Calculated properties

Compound & Space group & Method & Result \\
\hline
ZrPt5Ga & P4/mmm & r²SCAN & plasma frequency 4.31 eV; Fermi-surface rms average of v$_F$ 6.69 ×10⁵ m/s; bulk resistivity × electron mean free path 19.4 ×10⁻¹⁶ Ω m²; ω$_p$,min 3.21 eV; largest principal value of ω$_p$ 4.77 eV; product of resistivity and electron mean free path along the most favourable axis 15.8 ×10⁻¹⁶ Ω m² \\
orthorhombic K$_3$AuI$_2$ & No. 71 & r2SCAN+rVV10 & cell volume per atom 40.6 Å³/atom \\
orthorhombic TlBa$_2$LaCu$_2$O$_7$ & No. 25 & HSE06 & maximum absolute local magnetic moment on Cu (atomic-sphere integration) 0.67 μ_B \\
monoclinic Ca$_6$Se$_5$S & No. 12 & r2SCAN+rVV10 & bulk modulus 55 GPa \\
monoclinic ordered Rb$_{0.5}$Na$_{1.5}$AgBi & No. 6 & r2SCAN+rVV10 shifted to the HSE06 gap & refractive index in the long-wavelength limit 3.41; optical dielectric constant 11.6; optical constant n at 589 nm 3.87; long-wavelength birefringence 0.814; birefringence at a wavelength of 589 nm 1.341; E$_{onset}$ (direct absorption, α = 1/μm) 1.03 eV \\
monoclinic Na$_3$Mn$_3$GeO$_8$ & No. 12 & r2SCAN+U & O 2p orbital occupancy per atom 5.1; centroid of the occupied O 2p PDOS (E$_{VBM}$ = 0) -3.33 eV \\
orthorhombic C$_5$H$_8$Cu$_2$N$_4$ & No. 33 & HSE06 & calculated band gap 3.72 eV \\
tetragonal Cs$_3$NiF$_7$ & No. 127 & r2SCAN+U & bulk modulus 27 GPa \\
Ca2PuBr6 & R-3 & r2SCAN+rVV10 & electron density-of-states effective mass 5.5 m0; conduction-band effective DOS at 300 K 3.3e+20 per cm³; ΔE to next CB (same spin) 0.17 eV; energy of the opposite-spin conduction band minimum above the CBM 0.41 eV; hole DOS effective mass 17 m0; effective valence band density of states (300 K) 1.8e+21 per cm³ \\
triclinic C$_{14}$H$_{22}$N$_2$NiO$_4$S$_4$ & No. 2 & r2SCAN+rVV10 & C 2p orbital occupancy per atom 2.7; centroid of the occupied C 2p PDOS (E$_{VBM}$ = 0) -5.86 eV; O 2p orbital occupancy per atom 4.6; centroid of the occupied O 2p PDOS (E$_{VBM}$ = 0) -4.65 eV; S 3p orbital occupancy per atom 4.3; centroid of the occupied S 3p PDOS (E$_{VBM}$ = 0) -2.95 eV \\
Tl₃In₃USe₈ & R-3m, rhombohedral & r2SCAN+rVV10 & nearest-neighbour In–Se distance 2.75 Å; nearest-neighbour U–Se distance 2.86 Å; nearest-neighbour Tl–Se distance 3.24 Å \\
tetragonal WPtAu & No. 129 & r²SCAN & cell volume per atom 16.2 Å³/atom \\
tetragonal Mg$_2$FeRh$_4$Sn & No. 123 & r²SCAN & Fe 3d projected DOS at the Fermi level (states/eV per Fe atom) 0.38; Rh 4d projected DOS at the Fermi level (states/eV per Rh atom) 0.19; Sn 5s projected DOS at the Fermi level (states/eV per Sn atom) 0.037; Sn 5p projected DOS at the Fermi level (states/eV per Sn atom) 0.14 \\
tetragonal CaHfRh$_4$Si$_4$ & No. 123 & r²SCAN & Im ε$_{inter}$ at ħω = 3 eV 12; Im ε$_{inter}$ at ħω = 5 eV 7.5 \\
rhombohedral NaAg$_2$YCl$_6$ & No. 146 & r2SCAN+rVV10 & electron band mass 0.45 m0 \\
orthorhombic Au$_4$Zn$_8$Ga & No. 25 & r²SCAN & Im ε$_{inter}$ at ħω = 0.5 eV 130; Im ε$_{inter}$ at ħω = 0.75 eV 79; Im ε$_{inter}$ at ħω = 1 eV 48; Im ε$_{inter}$ at ħω = 1.25 eV 33; Im ε$_{inter}$ at ħω = 1.5 eV 23; Im ε$_{inter}$ at ħω = 2 eV 20 \\